At the rSCAN level, CuAgAl2S4 in I-4 (remark: doubtful: it includes the strain energy of another functional's geometry) shows a ΔH_mix relative to CuAlS2 (I-42d) and AgAlS2 (I-42d) of 14.52 meV/atom.

According to PBEsol, InGa4P2Sb3 in Imm2 has a ΔH_mix relative to In5P2Sb3 (Imm2) and Ga5P2Sb3 (Imm2) of 13.83 meV/atom.